First-principles data

monoclinic LiAgO2 in #12
functional: HSE06
calculated lowest direct band-gap energy E_dir: 2.584 eV

orthorhombic Cs2Ag2Si3C in #25
functional: PBEsol
remark: doubtful
directionally averaged hole effective mass (harmonic mean): 1.275 m₀

tetragonal Na2InGaSe4 in #121
functional: LDA
remark: doubtful
static k value: 8.5

rhombohedral InGa2BSb4 in #160
functional: r2SCAN
minimum optical phonon frequency ω_min at the Γ point (imaginary modes negative): 32.83 cm^-1

tetragonal Co2HfSi2 in #139, +3% biaxial strain in (100), no Poisson relaxation
functional: r2SCAN
electron-phonon mass enhancement parameter λ: 0.253
mean free path of electrons at 300 K: 8.938 nm

trigonal Sc2MnIr2Sn in #164
functional: LDA
density of states within about 0.2 eV of the Fermi energy: 0.886 states/eV per atom
spin polarization near the Fermi level: -31.85 %
max. atomic spin moment m_s: 3.269 Bohr magnetons

rhombohedral ScZn3GaSe6 in #160
functional: r2SCAN+D3(BJ)
calculated band-gap energy: 0.00 eV

monoclinic AgGaSeTe in #9
functional: HLE17
m_e*: 0.12 m₀

tetragonal ScGaAl2N4 in #99, at 2 GPa
functional: r2SCAN
cell volume per atom: 9.4 Å3/atom

orthorhombic TaZrMo2P4 in #25, with the lattice vectors of TaNbMo2P4
functional: r2SCAN+SOC
density of states within about 0.2 eV of the Fermi energy: 0.321 states/eV per atom

tetragonal Mg2LaPt2 in #139
functional: PET-OMat-S (machine-learned potential)
polycrystalline shear modulus in the Voigt-Reuss-Hill approximation: 20.78 GPa
polycrystalline Young's modulus (Hill): 57.55 GPa
C11: 103.8 GPa
C12: 70.03 GPa
C13: 66.89 GPa
C33: 141.2 GPa

trigonal Zr2PdNi3Al2 in #156
functional: optB86b-vdW
cell volume per atom: 15.2 Å3/atom